Simulation summary

formula & space group & method & remark & result \\
\hline
Cd1 Hf1 N2 & I4$_{1}$/amd & PET-OMat-S (machine-learned potential) & - & softest optical mode frequency at q = 0 (negative if unstable) -61.93 cm^-1 \\
C4 Ta2 Ti1 W1 & Cmmm & LAK & doubtful: it includes the strain energy of another functional's geometry & heat of formation -0.55 eV per atom \\
Ge1 In1 Mn2 & P4/mmm & PBEsol+SOC & - & net spin moment 0.94 μB per atom \\
Al3 Ga1 P1 Sb3 & R3m & OFR2 & - & calculated E$_{gap}$ 0.00 eV \\